compound & symmetry & system & functional & remark & result & observed \\
\hline
CaMgTeSO8 & P3m1 & - & HSE06+BSE & - & binding energy of the lowest zero-momentum exciton 1.912 eV; energy of the first bright exciton 3.594 eV; n at 589 nm including e–h interaction 1.757 & - \\
AgBSe₂ & - & substitutional Ga impurity at the B site in a sheet, 1/8 substitution & GGA-PBEsol & - & ionization potential (IP) 5.5 eV & - \\
PtS & P42/mmc & Lu substituting for Pt, 1 in 16 & r²SCAN & - & cell length a 3.517 Å; lattice constant c 6.170 Å; ⟨dNN⟩ (dopant site, 4-fold coordination) 2.603 Å; volumetric strain based on volume per atom 2.207 % & - \\
Ba2N & R-3m & (11-20) surface, 7.9 Å film & PET-OMat-S (machine-learned potential) & - & surface energy σ 0.1 J/m² & - \\
cadmium oxide & P6₃/m, no. 176 & (101̄0) face, film thickness 12.3 Å & MACE-MPA-0 (machine-learned potential) & - & surface energy σ 0.7 J/m² & CdO (Fm-3m): mean surface energy 0.5 J/m² (rough surface enthalpy from heat of dissolution of powder, heat of solution calorimetry) \\
Sr₂PdNi₃Sn₄ & P4̄m2, no. 115 & - & HSEsol & - & DOS within ~0.4 eV of EF 0.458 states/eV per atom & - \\
monoclinic copper germanium sulfide & - & - & HSE & - & volume per atom 19 Å^3/atom & - \\
Ti₃Pt₂Si₃ & Cmcm, no. 63 & substitutional Nb impurity at the Ti site (15-fold site), 1/18 substitution & r2SCAN-L & - & DOS within ~0.4 eV of EF 0.574 states/eV per atom & - \\
half-Heusler TiRhSb & F-43m & - & HSE & - & theoretical bandgap 1.5 eV & - \\
NbAlC & P4/nmm, no. 129 & - & GGA-PBEsol & - & DOS within ~0.2 eV of EF 0.447 states/eV per atom & - \\
Mg4NiB15 & P1 & far pair & r2SCAN+rVV10 & doubtful: the reference from which the result counts may be unsound & defect pairing energy (negative when pairing is favourable) -1.192 eV & - \\
AgZn₄ & I4/m, no. 87 & - & r²SCAN & - & cell length a 6.154 Å; lattice constant c 3.871 Å; D_calc 8.367 g/cm^3; mean NN distance 2.696 Å; shortest interatomic contact 2.681 Å & - \\
Fe5GaGe2 & I4/mmm & neutral Ge-on-Ga antisite, 32-atom cell, from the pure elements & GGA-PBEsol & - & E_form 0.0 eV & - \\
Zr₂PtNiGe₄ & Pm, no. 6 & - & OFR2 & - & DOS within ~0.4 eV of EF 0.450 states/eV per atom & - \\
CaIrSn & P6̄2m, no. 189 & - & GGA-PBEsol & - & lowest zone-center optical phonon frequency (negative if imaginary) 75.95 cm^-1 & - \\
Zn5S4Se & I-4m2 & (100) surface, 5.7 Å film & r²SCAN & - & electron affinity χ 3.4 eV & - \\
NaHClBr & Cm, no. 8 & (010) face, film thickness 4.4 Å & HSE & - & theoretical bandgap 5.9 eV & - \\
AgAu₃Hg₄Se₂S₂ & P1, no. 1 & - & SOGGA & doubtful: it includes the strain energy of another functional's geometry & energy relative to the composition-weighted average of AgAu₃Hg₄S₄ and AgAu₃Hg₄Se₄ in their P1̄ forms 1.014 meV/atom & - \\
Mg₂Cr₂O₇ & - & thin film exposing the (110) face, roughly 15 angstroms thick, using the ordered phase's crystallographic axes, outermost oxygen atoms replaced by sulfur & PBEsol+DMFT & - & largest long-lived d-shell local moment in the paramagnetic state 1.801 μ_B; largest instantaneous d-shell magnetic moment 2.254 μ_B & - \\
zinc silicate & I4̄2m, no. 121 & (101) face, film thickness 12.1 Å & HSE & - & mean NN distance 1.714 Å; film thickness measured between the outermost atomic centers 10.61 Å; shortest interatomic contact 1.600 Å & - \\
Mg₄YAg & Pmma, no. 51 & - & AM05 & - & DOS within ~0.4 eV of EF 0.513 states/eV per atom & - \\
Sc3Zn4Si2 & P-62m & (10-10) surface, 22.2 Å film & SOGGA & doubtful: it includes the strain energy of another functional's geometry & surface energy σ 1.8 J/m² & - \\
UAsS & P4/nmm, no. 129 & (100) face, film thickness 9.5 Å & DFT-LDA & - & net magnetization 0.7 μB per atom & - \\
MgWRh6 & P4/mmm & - & r²SCAN & - & cell length a 5.438 Å; lattice constant c 3.817 Å & - \\
Ta5Sn & Cmmm & (010) surface, 13.7 Å film & r²SCAN & - & DOS within ~0.2 eV of EF 0.861 states/eV per atom & - \\
Ca₂CdSb₂ & Pnma, no. 62 & - & HSE & - & theoretical lowest direct bandgap 0.898 eV & - \\
V₃C₂ & R3̄c, no. 167 & neutral H interstitial, 40-atom supercell, V-rich conditions & GGA-PBEsol & - & E_form -0.4 eV & - \\
TlTaF₆ & Fm3̄m, no. 225 & - & GGA-PBEsol & - & stiffness matrix element C44 1.10 GPa; VRH Poisson's ratio 0.371 & - \\
KTaO3 & Cmmm & neutral K vacancy, 30-atom cell & r²SCAN & - & average outward breathing displacement of the defect's nearest neighbours -0.023 Å; largest displacement of a host atom 0.640 Å & - \\
MgRh3B & Amm2 & neutral Mg vacancy, 30-atom cell & r2SCAN+SOC & - & DOS within ~0.4 eV of EF 0.674 states/eV per atom & - \\
GeSiC & Cm, no. 8 & (010) face, film thickness 5.0 Å & r²SCAN & - & theoretical bandgap 0.0 eV & - \\
Ba2Pt6GaGe & R-3m & neutral Ge-on-Pt antisite, 30-atom cell, from the pure elements & HSE & doubtful: it includes the strain energy of another functional's geometry & E_form 0.9 eV & - \\